* Q³ α-cristobalite SiO2(101) surface (4.9 SiOH nm⁻²), band of the antisymmetric N-H stretch of NH2 bonded to Hf and N (one mode per cell) at the reacting site after the step O-HfCl3* + N2H4 → O-HfCl2(NHNH2)* + HCl (earlier: HfCl4 binds at O-H and loses Cl as HCl), cell covering 1.6 square nanometres: DFT (PBEsol) (remark: the product may have lower forms) mean length of the stretching bonds 1.026 Å
* otherwise H-terminated Si(001)-2×1, band of the symmetric C-H stretch of CH3 bonded to Ge (one mode per cell) at the reacting site after the step SiH3CH3(g) → SiH3* + CH3* (at neighbouring atoms of two dimers in one row (bare Ge and bare Ge)), cell covering 2.4 square nanometres: rev-vdW-DF2 (remark: the product may have lower forms) mean length of the stretching bonds 1.100 Å